Computed values

the reaction Rh(CH3)(PF3)2* + H* → Rh(PF3)2* + CH4* on Rh(100) / rev-vdW-DF2 (remark: the barrier may be far too high, as the path may not begin at the reactant's lowest pose) / Rh-C bond length in the transition state (breaking bond) 2.22 Å / C-H separation at the saddle point for the nascent bond 1.58 Å / ν$_{imag}$ of the transition state (magnitude, slab frozen) 830 1/cm / net Bader charge on the adsorbate in the activated complex -0.04 e / ZPE(TS) − ZPE(reactant state) 0.02 eV